{"compound": "ordered Mg0.5Zn0.5O", "space_group": "P3m1", "method": "SCAN", "remark": "doubtful: it includes the strain energy of another functional's geometry", "energy relative to the P4/mmm structure [meV/atom]": -0.37}
{"compound": "TaIr", "space_group": "Pnma", "method": "WC", "remark": "doubtful: it includes the strain energy of another functional's geometry", "energy relative to the P4/mmm structure [meV/atom]": 37.07}
{"compound": "GaTi", "space_group": "Amm2", "method": "MS-PBEl", "remark": "doubtful: it includes the strain energy of another functional's geometry", "energy relative to the P4/mmm structure [meV/atom]": 76.30}
{"compound": "PtTa", "space_group": "R-3m", "method": "hybrid DFT (HSE06)", "remark": "doubtful: it includes the strain energy of another functional's geometry", "energy relative to the P4/mmm structure [meV/atom]": 344.2}
{"compound": "SrTa2O6", "space_group": "P-31m", "method": "DFT (PBEsol)", "energy relative to the P4/mmm structure [meV/atom]": 14.67}
{"compound": "RuTa3", "space_group": "Immm", "method": "OFR2", "remark": "doubtful: it includes the strain energy of another functional's geometry", "energy relative to the P4/mmm structure [meV/atom]": 26.30}
{"compound": "SrCaTe2", "space_group": "R-3m", "method": "AM05", "remark": "doubtful: it includes the strain energy of another functional's geometry", "energy relative to the P4/mmm structure [meV/atom]": -14.41}
{"compound": "ordered Ba0.5Sr0.5Te", "space_group": "R-3m", "method": "DFT (r2SCAN)", "energy relative to the P4/mmm structure [meV/atom]": -16.55}
{"compound": "CsCl-type titanium aluminide", "method": "RPA@r2SCAN", "energy relative to the P4/mmm structure [meV/atom]": 152.0}